- Pca2_1 ZrO₂ (101) slab in vacuum (8 cation layers), c as the polar axis, O exchanged for F on the negative surface and F⁻ adsorbed on the positive surface, 3 of each per 1×2 cell of area 74 Å²: one-shot HSE06 on r2SCAN+rVV10 orbitals and geometries (remark: not checked against measurements) ΔE_bulk of the parent phase relative to the m-phase (P21/c) 62.4 meV per cation, Δ(E_vac − E_VBM) relative to the bare film (bulk VBM, mean of the two faces) 0.39 eV
- slab model of the cubic HfO₂ (110) surface (Fm-3m, free-standing, 3 cation layers), bare surfaces, constrained to its original symmetry: r2SCAN on r2SCAN+rVV10 geometries (remark: not checked against measurements) ΔE_bulk of the parent phase relative to the m-phase (P21/c) 233.2 meV per cation